Computed values

the gas-phase dissociative ionization e⁻ + n-C3F7 → C2F5⁺ + CF2 + 2 e⁻, parent molecule: heptafluoropropyl radical; PBE0-D3(BJ)//ωB97X-D3(BJ) (remark: not checked against measurements); thermodynamic threshold energy at 0 K 11.72 eV
single W atom on freestanding single-vacancy (SV) graphene, one C atom removed; RPBE on r²SCAN+rVV10 geometries (remark: the same calculation in r2SCAN+rVV10 missed its lab check); Eb at the lowest-energy site, relative to the free atom (positive = bound) 7.81 eV; saddle-point energy for permeation relative to the free atom -3.68 eV; ΔE at the most stable site, relative to an adatom on the defect-free sheet -7.76 eV; transition-state energy for passing through the sheet, relative to an adatom on the pristine sheet -3.62 eV
activated complex in the gas-phase addition reaction between MoO₂I₂ and HCl that gives MoO(OH)ClI₂, via the spin-singlet route; ωB97X-D3(BJ); breaking H–Cl bond length 1.61 Å; breaking-bond H-Cl MBO 0.44; incipient Mo–Cl bond distance 2.77 Å; Mayer bond order (MBO) of the Mo–Cl bond being formed 0.52; incipient H–O bond distance 1.18 Å; Mayer bond order (MBO) of the H–O bond being formed 0.48
an adlayer of N(CH3)2 on Si/Ti-terminated C54-TiSi2(131) (axes a < b < c), 1.11 nm² cell; rev-vdW-DF2 (remark: the surface itself rearranges; a forced packing, past saturation); work function for an areal density of 7.2 adsorbates per nm² 3.02 eV; mean Bader partial charge summed over each adsorbate, at 7.2 adsorbates per square nanometer -0.67 e